First-principles data

PBEsol predicts that In$_{2}$BSb$_{3}$ [P$\bar{3}$m1] has a mass density of 7.206 g/cm3, a mean nearest-neighbor separation of 2.868 Å, a lattice constant a of 3.453 Å, a lattice parameter c of 13.52 Å and a mean B-site bond distance (CN = 6) of 2.433 Å.
LDA predicts that TaW5N6 [C2/m] has a mass density of 16.48 g/cm3, a mean nearest-neighbor separation of 2.165 Å, a lattice constant a of 14.69 Å, a b of 2.834 Å, a lattice parameter c of 5.731 Å and a lattice angle β of the conventional cell of 90.00 °.
PBE predicts that Au$_{4}$Co$_{2}$Pd$_{3}$Sb$_{3}$ [P3m1] has a mass density of 10.93 g/cm3, a mean nearest-neighbor separation of 2.588 Å, a lattice constant a of 4.149 Å, a lattice parameter c of 16.21 Å and an average first-shell bond length around the Co site of 2.487 Å.
Experiment gives CuSe (klockmannite, P63/mmc) a density of 5.99 g/cm³ (natural mineral). PBE+D3(BJ) predicts that CuSe (cupric selenide) [Fm$\bar{3}$m] has a mass density of 7.258 g/cm3, a mean nearest-neighbor separation of 2.536 Å, a lattice constant a of 5.071 Å and a smallest separation between any copper atom and another atom of 2.536 Å.
PBEsol predicts that ZrSi3O8 [C2] has a mass density of 2.358 g/cm3, a mean nearest-neighbor separation of 1.649 Å, a lattice constant a of 7.452 Å, a b of 7.618 Å, a lattice parameter c of 7.528 Å and a lattice angle β of the conventional cell of 90.08 °.
PBE predicts that Sn$_{3}$Ge$_{2}$Pb$_{9}$ [R3m] has a mass density of 7.138 g/cm3, a mean nearest-neighbor separation of 2.893 Å, a lattice constant a of 4.783 Å, a lattice parameter c of 83.35 Å and a mean Pb-site bond distance (CN = 4) of 2.983 Å.
rVV10 gives YGe2SbTe5 [P3m1] (P3m1 order with 30% unlike pairs) a mass density of 5.689 g/cm3, a mean nearest-neighbor separation of 2.978 Å, a lattice constant a of 4.321 Å and a lattice parameter c of 35.88 Å.
PBEsol predicts that AlGaB$_{2}$N$_{4}$ [P$\bar{4}$2m] has a mass density of 4.413 g/cm3, a mean nearest-neighbor separation of 1.697 Å, a lattice constant a of 3.961 Å, a lattice parameter c of 4.181 Å and a mean N-site bond distance (CN = 4) of 1.755 Å.